Within RPBE//r2SCAN+rVV10, the reaction Al-O-H* + HfCl4 → Al-O-HfCl3* + HCl (next cycle's ligand exchange; following O-H* + AlMe3 → O-AlMe2* + CH4 and then O-AlMe2* + H2O → O-AlMe(OH)* + CH4 and then O-AlMe(OH)* + H2O → O-Al(OH)2* + CH4; the grafted Al is bonded to one O and one OH of the surface) on silanol-terminated SiO2(101) in the α-cristobalite structure, αOH = 4.9 OH/nm² (single silanols only) (1.63 nm² simulation cell) (remark: not checked against measurements) is found to have an adsorption energy before reaction (negative if bound) of -0.36 eV, an energy change on going from the separated reactants to the separated products of 0.24 eV, an energy of reaction from isolated reactants to isolated products, at the best site identified of 0.24 eV, an energy of the adsorbed products relative to the separated reactants, before desorption of 0.53 eV and a product desorption energy of -0.29 eV.
Within HSE06, H on Te's site in 2H-MoTe2 (P63/mmc) (with the pure elements as reservoirs) (remark: not checked against measurements) is found to have a ΔHf (EF = E_VBM + Eg/2) of 2.11 eV, a most stable charge state with the Fermi level at midgap of 0.00 e, a formation energy E_f of the defect with charge +1 for a Fermi level at the top of the valence band of 1.88 eV, a formation energy E_f of the defect with charge 0 for a Fermi level at the top of the valence band of 2.11 eV and a formation energy E_f of the defect with charge -1 for a Fermi level at the top of the valence band of 2.82 eV.
Within rev-vdW-DF2, an adlayer of NH3 on Ru(10-11) (0.93 nm² cell) (remark: at best metastable in rev-vdW-DF2) is found to have a work function at a coverage of 7.6 per nm² of 2.33 eV and a mean net charge per adsorbate from Bader analysis, coverage 7.6 per nm² of -0.03 e.
An O self-interstitial in rutile SnO2 (No. 136) (charge +1, C1 but nearly C2 symmetry, local vibrational mode: the highest of 2, mainly a stretch of O-O) was studied in HSE06 at r2SCAN's lattice (remark: its lab check passed, but had no case like this), where its harmonic frequency ω equals 1335 cm^-1.
the strontium–antimony neutral-atom pair in isolation (zero of energy at infinitely separated atoms, lowest electronic state obtained) was studied in scalar-relativistic r2SCAN (remark: not checked against measurements), where its pair interaction energy at an interatomic distance of 0.7 Å equals 980.7 eV, its pair interaction energy at an interatomic distance of 0.8 Å equals 592.7 eV, its pair interaction energy at an interatomic distance of 0.9 Å equals 370.1 eV, its pair interaction energy at an interatomic distance of 1 Å equals 241.3 eV, its pair interaction energy at an interatomic distance of 1.1 Å equals 162.7 eV and its pair interaction energy at an interatomic distance of 1.2 Å equals 112.0 eV.
Within RPBE//r2SCAN+rVV10, the reaction HBr(g) → HBr(surface, split or whole) on HBr/InP(110) (4.1 molecules nm⁻² adsorbed on the clean surface) (in-plane supercell area: 1.47 nm2) (remark: r2SCAN+rVV10 missed its lab check on metals) is found to have an average ΔE of reaction over the coverage range from zero to the present coverage of -1.27 eV and an average reaction energy from 2.0 per nm² to this coverage of -1.29 eV.
Rh (No. 225) (tensile axis ∥ [100], all other σij = 0) was studied in r2SCAN (remark: run without spin, though a magnetic state lies lower at the highest stress; past the first instability in r2SCAN), where its volume change at 12.5% tensile strain equals 5.8 %, its volume change at 15% tensile strain equals 6.9 %, its volume change at 17.5% tensile strain equals 7.8 %, its volume change at 20% tensile strain equals 9.0 %, its volume change at 22.5% tensile strain equals 10.2 % and its volume change at 25% tensile strain equals 11.5 %.
gaseous AsHI⁻ (singlet, anion of: hydridoiodoarsenic) was studied in ωB97X-D3(BJ), where its harmonic vibrational frequency of mode 1 of 3 (ascending order) equals 218 cm^-1, its harmonic vibrational frequency of mode 2 of 3 (ascending order) equals 683 cm^-1 and its harmonic vibrational frequency of mode 3 of 3 (ascending order) equals 2163 cm^-1.
The reaction O-H* + Ru(EtCp)(NC4H4) → O-Ru(EtCp)* + pyrrole (Ru(EtCp)(NC4H4) = (ethylcyclopentadienyl)(pyrrolyl)ruthenium) on TiN(111), with a full layer of O in the places of the next N, and H on one O in three (0.93 nm² cell) was studied in r2SCAN+rVV10 (remark: this method missed its lab check on barriers; a higher saddle may lie on the way; an unconfirmed saddle), where its activation energy Ea referenced to the adsorbed state equals 1.55 eV and its ETS − E(separated reactants) equals 0.20 eV.
extra O atom at an interstitial site in an Pt(111)/a-ZrO2/Pt(111) sandwich (within the electrode, d = 3.7 Å from interface 1, 9.9×10¹³ cm^-2) was studied in PBEsol (remark: one site in one model), where its Bader charge of the O atom equals -0.76 e.
Within r2SCAN on HSE06 geometries, a vacancy adjacent to substitutional B in Si (charge 0, spin 1/2, about Cs symmetry, nucleus: Si with 4 Si at 2.35 to 2.36 Å, 3.81 Å from the atom with the most spin, mean of 2 alike) (remark: the isotropic part lacks core polarization) is found to have a ²⁹Si isotropic hf coupling (Axx + Ayy + Azz)/3 of -31.0 MHz and a b(²⁹Si) (A∥ = a + 2b) of -4.54 MHz.
An O atom (of a hydroxyl; neighbours Ga at 1.89 Å (which has 4 O), Ga at 1.89 Å (4 O); H at 1.005 Å; 1.0 Å from the defect) at interstitial H (charge +1; as a hydroxyl; nearest metals Ga at 2.4 Å, Zn at 2.6 Å, Ga at 2.6 Å, Ga at 3.1 Å and Zn at 3.1 Å) in amorphous InGaZnO4 (1 eV broadening, energy scale calibrated to ZnO's measured peak) was studied in LAK with a full core hole on r2SCAN geometries (remark: such values missed their lab check; a learned potential made the glass), where its O K-edge absorption threshold (taken at a cross-section of 0.25 Mb) equals 534.37 eV, its O K-edge absorption centroid position in the 528–548 eV window equals 539.72 eV, its photon energy of the 1st of 3 absorption maxima at the oxygen K edge equals 536.4 eV, its energy of the 2nd of 3 maxima in the oxygen K-edge X-ray absorption spectrum equals 539.5 eV and its hν at O K-edge XAS peak 3 of 3 equals 545.2 eV.
An In atom (bonded to 5 O; 2.42 Å from the defect) at interstitial H (charge -1; as a hydroxyl; nearest metals In at 2.2 Å, In at 2.4 Å, In at 2.5 Å, In at 3.0 Å and In at 3.4 Å) in amorphous In2O3 was studied in LAK on r2SCAN geometries (remark: such values missed their lab check, which had only other elements; a learned potential made the glass; it may ionize in a larger cell; metals trap two of the electrons, and in HSE06 such forms are almost never as stable as charge +1), where its ¹¹⁵In quadrupole coupling C_Q (eQV_zz/h) equals -245 MHz.
Within r2SCAN, a Zn atom (bonded to 4 O; 3.02 Å from the defect) at an O vacancy holding one H (charge +1; as H on metal; the missing O was bonded to 2 In and 2 Zn; nearest metals Zn at 1.9 Å, In at 2.1 Å, In at 2.5 Å, Zn at 3.0 Å and Ga at 3.4 Å) in amorphous phase of In-Ga-Zn-O with 1:1:2 cation stoichiometry (remark: not checked against measurements; a learned potential made the glass; without the cell's charged background, about 0.2 eV higher per unit of positive charge; with the core hole its sign may differ) is found to have an initial-state Zn 1s core-level shift (CLS) from the mean Zn binding energy in the defect-free film of 0.27 eV and an initial-state ΔBE(Zn 1s) vs. the same atom without the defect of 0.23 eV.
Ba-doped m-ZrO2 (P21/c), 6.25 cat% Ba, with 3.12% compensating O vacancies (relaxed lattice parameters and positions (zero stress), one Zr30Ba2O62 SQS, no configurational averaging) was studied in HSE06, where its average clamped static dielectric constant equals 20.3, its minimum principal value of the static relative permittivity tensor at fixed strain equals 17.4, its intermediate principal static dielectric constant (strain-clamped) equals 21.7 and its highest principal static relative permittivity at constant strain equals 21.8.
Within r2SCAN, polar orthorhombic (Pca21) ZrO2 with Co on 3.12% of the cation sites and compensating vacancies on 1.56% of the O sites (stress-free, one quasi-random Zr31CoO63 cell) is found to have an average clamped static dielectric constant of 25.7, a static relative permittivity εr along the long axis a at constant strain of 21.7, an εb at fixed strain (static) of 27.3 and a low-frequency dielectric constant along [001], the polar axis, at constant strain of 28.2.
the gas-phase dissociation Mg(thd)2⁺ → Mg(thd)⁺ + thd (thd: 2,2,6,6-tetramethyl-3,5-heptanedionato) was studied in ωB97M-V//ωB97X-D3(BJ) (remark: not checked against measurements), where its 0 K dissociation energy equals 3.65 eV.
Within rev-vdW-DF2, the reaction NH2* + O* → NH* + OH* on Co/Si-terminated CoSi(100) (remark: not checked against measurements) is found to have a ΔrE for separately adsorbed species of 0.42 eV.
Within HSE06, oxygen interstitial close to the amorphous HfO2/amorphous InGaZnO4 interface (0.5 Å into the amorphous HfO2 from interface 1, bonded to 1 O + 1 Zn at charge +2, bonded to 1 Hf + 1 In + 1 Zn at charge -2) (remark: one site in one model; its depth differs with its charge; this method missed its lab check; includes rebonding) is found to have an unrelaxed trap level (+1 → 0, initial-state geometry) above the valence band top of amorphous InGaZnO4 of 3.54 eV, a relaxation energy after the vertical transition from charge +1 to 0 of 2.52 eV and a ΔQ (+1/0) of 22.4 amu^½ Å.
The reaction [S]* + Mo(NtBu)2(NMe2)2 → NMe2* + [S]Mo(NtBu)2(NMe2)* (Mo(NtBu)2(NMe2)2 = bis(tert-butylimido)bis(dimethylamido)molybdenum) at a full inhibitor layer of butanethiol (bound by BuSH → C4H9* + S* + ½ H2; 2.7 per nm²) on clean W(110) (1.48 nm² periodic slab model) was studied in r2SCAN+rVV10 (remark: not checked against measurements; an unconfirmed saddle), where its ETS − E(separated reactants) equals 1.03 eV and its activation energy Ea referenced to the adsorbed state equals 1.91 eV.
Within LAK + Boltzmann transport, Al-terminated fluorite AuAl2(111) with a flat, clean surface (as-cut d12 = 0.87 Å, second layer (Au), 1x1 surface unit cell) (remark: the same calculation in r2SCAN missed its lab check on pure metals) is found to have a drift-momentum loss fraction 1 − p on electron scattering (specular = 0) of 0.556, a thickness-normalized surface resistivity contribution, Δρ·t per surface, thick film of 11.28 μΩ cm nm, a 1 - p, unrelaxed (0 for a specular surface) of 0.582 and a surface-scattering contribution to the resistivity–thickness product per surface, thick-film limit, for fully diffuse scattering (p = 0) of 20.30 μΩ cm nm.
Within RPBE on rescaled r2SCAN geometries, a self-supporting film (orientation (110), thickness 1.81 nm) of MoSi2 (No. 139) (8 monolayers, 300 K, transport along [1-10]) (remark: not checked against measurements) is found to have a ballistic conductance per unit width for a Fermi level shift of -0.2 eV of 4.98 G₀/nm, a ballistic conductance per unit width for a Fermi level shift of -0.1 eV of 3.98 G₀/nm, a ballistic conductance per unit width for a Fermi level shift of +0.1 eV of 8.94 G₀/nm and a ballistic conductance per unit width for a Fermi level shift of +0.2 eV of 9.39 G₀/nm.
Within PBEsol ΔSCF on r2SCAN+rVV10 geometries, a surface Al atom (bonded to 4 O and F, and to F of the adsorbate; 1.7 Å below the adsorbate-free surface's top heavy atom) beside intact adsorbed XeF2 on amorphous Al2O3 surface with F at an areal density of 7.2 atoms/nm² (surface concentration Γ = 0.90 nm⁻²) (remark: its lab check passed, but had no case like this; one small patch, and a learned potential made the glass; the surface is metastable, as it has a lower form; its calibration, in a metal, may not carry over; at best metastable, as a reacted form is lower) is found to have a binding energy Eb of the aluminum 2p3/2 level with respect to the vacuum level of the surface without adsorbates (calibrated to one measured line) of 81.61 eV.
Within LC-ωPBE-D3(BJ)/SMD//B3LYP-D4 with no outer waters, the aqueous conversion of [Ta(C5H7O2)(OH)4] (octahedral, singlet, ligand bound by 2 carbonyl O) to [Ta(C5H7O2)(OH)4(H2O)] (pentagonal bipyramidal, singlet, ligand bound by 2 carbonyl O) (balanced by liquid water; ligand, in any protonation state: acetylacetonate) (remark: not checked against measurements) is found to have a standard Gibbs free energy change at 25 °C of 40.8 kJ/mol.
the gas-phase dissociative electron attachment e⁻ + GeMe2(tBu) → GeMe(tBu)⁻ + CH3 was studied in r2SCAN-D4//ωB97X-D3(BJ) (remark: not checked against measurements), where its 0 K thermochemical limit for the reaction equals 1.23 eV.
Within HSE06, N on O's site in a stack of monoclinic ZrO2(010) between TiN(001) electrodes with 5.5 more O per nm² (4.6 Å from the electrode's outer plane at interface 1, in the monoclinic ZrO2, at a site bonded to 3 Zr, 9.2×10¹³ per cm²) (remark: one site in one model) is found to have a formal charge state of the defect at the electrode's EF of -1 e, a number of electrons donated to the metal gate by the defect, Bader partitioning of -0.36, a closest-neighbor bond length of the N atom, to Zr of 2.02 angstrom and a Bader charge of the N atom of -1.65 e.
Within r2SCAN on HSE06 geometries, a vacancy of O next to a vacancy of Si in Si2N2O (Cmc21) (charge -3, spin 1/2, about C1 symmetry, nucleus: N with 2 Si at 1.61 to 1.62 Å, 3.77 Å from the atom with the most spin) (remark: in a test radical the isotropic part was over 25% off the all-electron value) is found to have a ¹⁴N isotropic hyperfine coupling constant of 4.81 MHz and an axial part b of the ¹⁴N hyperfine interaction (A∥ = a_iso + 2b) of 0.54 MHz.
Within rev-vdW-DF2, CHCHCHCHCCC adsorbed on Mo(110) (remark: this method missed its lab check) is found to have a formation energy ΔEf with respect to gaseous CH4 and H2 of 5.63 eV.
A surface Al atom (bonded to 3 N, and to Cl of the adsorbate; 1.7 Å below the adsorbate-free surface's top heavy atom) beside reacted HCl (split into Cl (on Al) and H (on F)) on AlN(0001) with a 3:4 ratio of adsorbed F to top-layer Al (surface concentration Γ = 1.00 nm⁻²) was studied in PBEsol ΔSCF on r2SCAN+rVV10 geometries (remark: its lab check passed, but had no case like this; the slab has an unscreened polarization field; the slab's own field lowers the top's lines by roughly 0.55 eV against the substrate's; its calibration, in a metal, may not carry over; other products may be lower), where its binding energy Eb of the aluminum 2p3/2 level with respect to the vacuum level of the surface without adsorbates (calibrated to one measured line) equals 80.05 eV.
Within HSE06, a vacant O site in cubic Y2O3 (No. 206) (charge -1, spin 1/2, about C1 symmetry, nucleus: O with 4 Y at 2.24 to 2.30 Å, 4.32 Å from the atom with the most spin) is found to have a spin-up minus spin-down p occupation in the atom's PAW sphere of 0.007 electrons.
Zn substituting for Zr at the I2 intrinsic stacking fault on (0001) in Zr (No. 194) was studied in r2SCAN (remark: not checked against measurements), where its ΔE_seg (site adjacent to the fault plane, nearest position, negative = segregation favored) equals -0.111 eV and its E_seg at the most stable site near the fault, negative for binding equals -0.145 eV.
Within HSE06, interstitial O near the interface of SiO2 on Si(001) under 1.5% biaxial compression (0.1 Å into the Si from interface 1, bonded to 2 Si at charge 0, bonded to 2 Si at charge -2) (remark: one site in one model; one charge is only metastable; this method missed its lab check; includes rebonding) is found to have a ΔQ (0/-2) of 12.9 amu^½ Å.